Calculated properties

formula	space group	case	method	remark	surface energy [J/m2]
(010)-oriented orthorhombic ordered Cd0.75Zn0.25Te surface	Pmc21, no. 26	d_slab = 15.6 Å	DFT-HSE06	-	0.23
(100)-oriented orthorhombic Mo3CrC4 surface	Imm2, no. 44	d_slab = 4.3 Å	MACE-MPA-0 (machine-learned potential)	-	2.91
(11-20)-oriented hexagonal ordered ScTe0.5Se0.5 surface	P63/mmc, no. 194	d_slab = 5.8 Å	DFT-r2SCAN	-	0.85
(10-11)-oriented rhombohedral Pt2Au3 surface	R-3m, no. 166	d_slab = 4.9 Å	DFT-r2SCAN	-	1.30
(11-20)-oriented rhombohedral PtAuBi2 surface	R-3m, no. 166	d_slab = 6.0 Å	DFT-PBEsol	-	0.71
(100)-oriented orthorhombic SrAg4Ge2 surface	Cmmm, no. 65	d_slab = 4.4 Å	DFT-PBEsol	-	0.98
(10-10)-oriented hexagonal Fe3Al2Si surface	P63/mmc, no. 194	d_slab = 8.3 Å	MACE-MPA-0 (machine-learned potential)	-	1.79
Pd4Al	P213	(001) surface, 9.9 Å film	MS-B86bl	doubtful: it includes the strain energy of another functional's geometry	1.67
CaLa2Te3	P-3m1	(10-10) surface, 15.5 Å film	PET-OMAD-S (machine-learned potential)	-	0.78
La2GaTe	R-3m	(11-20) surface, 8.6 Å film	DFT-HSE06	doubtful: it includes the strain energy of another functional's geometry	0.89
(110)-oriented tetragonal RuRh2Co surface	P4/mmm, no. 123	d_slab = 3.7 Å	PBEsol+SOC	-	2.85
(11-20)-oriented trigonal Pb2SnSSe2 surface	P-3m1, no. 164	d_slab = 6.3 Å	MACE-MPA-0 (machine-learned potential)	-	0.40
In2S3	P21/m	(010) surface, 13.6 Å film	DFT-HSE06	doubtful: it includes the strain energy of another functional's geometry	0.33
(010)-oriented orthorhombic NbRuP surface	Pnma, no. 62	d_slab = 3.7 Å	MACE-MPA-0 (machine-learned potential)	-	2.25
(11-20)-oriented rhombohedral CrIr2Pd surface	R-3m, no. 166	d_slab = 6.7 Å	DFT-PBEsol	-	2.93
PbSnSTe	P21/m	(010) surface, 4.3 Å film	DFT-r2SCAN	-	0.16